crystal & symmetry & case & functional & volume per atom [A^3/atom] \\
\hline
Ag$_4$Pb$_2$Se$_3$S$_3$ & Cm, #8 & superlattice with 2/2 periodicity & r2SCAN & 27.1 \\